First-principles data

SG4 run on MgPb4SSe4 (I4/m), +1% equibiaxial strain in (001), other strain components zero finished: hole mass (harmonic mean over directions) = 0.186 m_e, energy relative to the unstrained cell = 2.340 meV/atom, mean in-plane stress, positive in tension = 1.430 GPa
vdW-DF-cx run on Rb2CaPbBr6 (Fm-3m), with the lattice vectors of Cs2CaPbBr6 finished: hole mass (harmonic mean over directions) = 1.206 m_e